Calculated properties

Task: estimate the RPBE//r2SCAN+rVV10 result for the reaction SnH4(g) → SnH3* + H* (dissociative adsorption) at the two atoms of one dimer (bare Si and bare Si) on otherwise chlorine-terminated Si(001)-2×1 surface (A_cell = 2.36 nm²) (remark: not checked against measurements).
Answer: E_ads before reaction (negative = bound) -0.28 eV and energy of reaction from isolated reactants to product -1.92 eV

Task: estimate the r2SCAN+rVV10 result for the reaction O-H* + SiH2(NEt2)2 → O-SiH2(NEt2)* + HNEt2 (first ligand exchange) on SiO2(101) surface (α-cristobalite) bearing 4.9 OH/nm² as single silanols (in-plane supercell area 1.63 nm²) (remark: not checked against measurements).
Answer: reactant adsorption energy (negative if bound) -1.07 eV, reaction energy with both reactants and products at infinite separation -1.01 eV, reaction energy from separated reactants to separated products, best site found -1.15 eV, reaction energy from separated reactants to adsorbed products, before desorption -1.41 eV and energy of desorption of the gaseous product 0.41 eV